## Nb2O5 in Pmm2, -1% biaxial strain in the (010) plane
DFT-PBEsol results
directional harmonic mean hole mass ⟨1/m_h*⟩⁻¹: 1.934 m₀
total energy per atom referenced to zero strain: 3.995 meV/atom
direction-averaged in-plane stress σ_ip (positive for tension): -4.880 GPa

## C40 chromium disilicide, uniaxially strained by +1.2% along [0001]
DFT-PBE results
directional harmonic mean hole mass ⟨1/m_h*⟩⁻¹: 1.115 m₀
total energy per atom referenced to zero strain: 1.817 meV/atom
σ (uniaxial, tension positive): 4.182 GPa
observed: unstrained CrSi2 (C40, P6222): hole mass 3.2 m_e (density-of-states)

## Ga2GeSiO7 in Cm, monoclinic
DFT-PBEsol results
remark: doubtful
directional harmonic mean hole mass ⟨1/m_h*⟩⁻¹: 2.485 m₀

## TiSiO4 in F-43m, at 4 GPa
DFT (r2SCAN) results
remark: doubtful
directional harmonic mean hole mass ⟨1/m_h*⟩⁻¹: 1.645 m₀

## rutile-type calcium dichloride, 1.5 GPa
WC results
directional harmonic mean hole mass ⟨1/m_h*⟩⁻¹: 2.009 m₀

## LiNbCl6 in R-3
DFT (LDA) results
directional harmonic mean hole mass ⟨1/m_h*⟩⁻¹: 1.068 m₀

## BeSc2P2S in P-6m2, hexagonal, 1.5 GPa
DFT-PBE results
directional harmonic mean hole mass ⟨1/m_h*⟩⁻¹: 0.386 m₀

## HfGe2SiO8 in Pm, monoclinic, in the unit cell of HfTi2SiO8
vdW-DF2 results
directional harmonic mean hole mass ⟨1/m_h*⟩⁻¹: 1.752 m₀

## HfZr2TiO8 in P2, monoclinic, 6 GPa
DFT-PBE results
remark: doubtful
directional harmonic mean hole mass ⟨1/m_h*⟩⁻¹: 2.598 m₀

## BaSrHf2O6 in P4/mmm, tetragonal
DFT-PBE results
remark: doubtful
directional harmonic mean hole mass ⟨1/m_h*⟩⁻¹: 1.268 m₀

## Pb5SnS4Se2 in C2/m, -3% uniaxial strain along [010]
DFT (r2SCAN) results
remark: doubtful: the gap is so narrow that the bands may be inverted
directional harmonic mean hole mass ⟨1/m_h*⟩⁻¹: 0.133 m₀

## Be2C in Fm-3m, -2.25% uniaxial strain along [111], other dimensions held
WC results
directional harmonic mean hole mass ⟨1/m_h*⟩⁻¹: 0.311 m₀